Computed values

trigonal Hf6SiBi2 (space group P31m, #157) / BLYP / density of states within about 0.4 eV of the Fermi level 0.602 states/eV per atom
hexagonal Ni35Si (space group P-6m2, #187) / EV93 / density of states within about 0.4 eV of the Fermi level 1.520 states/eV per atom / spin polarisation near the Fermi level -70.57 % / largest spin moment on one atom 0.684 μB